[r²SCAN+rVV10] silver gold scandium oxide AgAuSc2O4 in P2/c, #13: atomic volume = 13.6 Å3/atom
[r²SCAN+U] MoO3 (molybdenum trioxide) in P212121, #19: ΔHf = -1.90 eV/atom; vs experimental value: MoO3 (orthorhombic MoO3 type, Pnma): formation enthalpy -1.955 eV/atom (298 K)
[r²SCAN+DMFT at 600 K with a fixed double counting] Mn3Fe2Ge3 in P63/mcm, double counting: fixed, kelvin: 600: spectral weight on magnetic ions normalised to the total at the poorer edge of the DMFT energy gap, assigned 0 if there is no gap or a broad band sets it = 0.00 %
[r²SCAN+rVV10] titanium technetium oxide Ti2Tc2O11 in R-3m, #166: net magnetic moment μ = 0.00 Bohr magnetons per atom